GdScO2 (R-3m) was studied in SevenNet-l3i5 (machine-learned potential), where its minimum optical phonon frequency ω_min at the Γ point (imaginary modes negative) equals 92.25 cm-1.

Within hybrid DFT (HSE06), Pd3AgCu2 (P-3m1) is found to have a formation energy from the elements of -0.1 eV per atom.